First-principles data

r²SCAN predicts that Ca5Ni15B4 (P6_3/mmc, No. 194) has a mean Bader basin volume (Ca) of 12.3 Å³, a mean Bader basin volume (Ni) of 14.1 Å³ and a mean Bader basin volume (B) of 7.9 Å³.